Calculated properties

Formula  Space group  Case  Method  Remark  Result
CoPdGe2Si2  R3m  (11-20)-oriented surface, 5.9 Å thick film  SG4  -  electron work function 4.66 eV
orthorhombic TlO4Cl  -  (001)-oriented surface, 11.2 Å thick film  DFT-LDA  -  IP 7.44 eV
Pt7Ge  Fm-3m  neutral Pt vacancy (next to 12 Pt), 32-atom cell  rMS-RPBEl  -  N(E) within ~0.4 eV of E_F 0.920 states/eV per atom
GaAl4P4As  Cm  (010) surface, 3.9 Å film  r²SCAN+D4  -  theoretical E_g (direct) 2.622 eV
MgHgTe2  I-42d  (110)-oriented surface, 6.8 Å thick film  hybrid DFT (HSE06)  -  theoretical E_g (direct) 2.243 eV
RbKPtTe2  Imm2  -  SOGGA11  doubtful  orientationally averaged effective hole mass (harmonic average) 1.137 mₑ
Cs3IrH6  Fm-3m  (110)-oriented surface, 6.3 Å thick film  r²SCAN+D3(BJ)+SOC  -  E_surf 0.36 J/m2
Cd5S2Te3  Imm2  (100)-oriented surface, 6.6 Å thick film  DFT (r2SCAN)  -  E_surf 0.33 J/m2